rock-salt MgO, As substitutional on Mg, zero net charge, N↑ − N↓ = 1 / DFT-r2SCAN / shortest As–O distance around As (×4): 2.17 angstrom / As–O bond-stretching force constant (4 nearest O neighbours): 1.6 eV/Å² / distance from As to each of its 5th through 6th closest O neighbors: 2.41 angstrom / radial spring constant between arsenic and the 5th to 6th closest oxygen atoms: 3.7 eV/Å²
otherwise H-covered AlN(0001), reaction B(C2H5)3(g) + NH2* → NH(B(C2H5)2)* + C2H6(g) (exchange with a surface group; the two bonds swap partners) at a surface Al atom, H on three top atoms in four, a neighbouring Al bears H, 1.00 nm² cell / HSE06-D3(BJ)//r2SCAN+rVV10 (remark: not checked against measurements; includes a rearrangement of the surface; the surface rearranged as it relaxed) / pre-reaction adsorption energy (negative = energetically favorable): -1.08 eV
N-site-doped GaN (P63mc, [Sb]/([Sb]+[N]) = 2.78%, N_Sb = 1.2×10²¹ cm⁻³), neutral dopants arranged periodically, fixed undoped r2SCAN cell, without spin-orbit interaction / HSE06 on r2SCAN geometries (remark: not checked against measurements; other states lie between the host-like edges) / theoretical occupied–unoccupied gap of the doped cell on the sampled k-grid: 1.953 eV
bixbyite In2O3 (Ia-3), Ga on In's site next to N on O's site, charge 0, spin 1/2, on the In site with 6 O at a mean 2.19 Å, about C1 symmetry, nucleus: In with 5 O at 2.17 to 2.21 Å and 1 N at 2.25 Å, 2.25 Å from the atom with the most spin / PBEsol on HSE06 geometries / ¹¹⁵In nuclear quadrupole coupling constant: 157 MHz / Voronoi spin population of the atom: -0.002 electrons